the reaction H2O* + Cl* → HCl* + OH* on the Mo(321) surface was studied in r²SCAN+rVV10//rev-vdW-DF2 (remark: the same calculation in rev-vdW-DF2 missed its lab check), where its reaction barrier referenced to the separately adsorbed reactants equals 1.10 eV.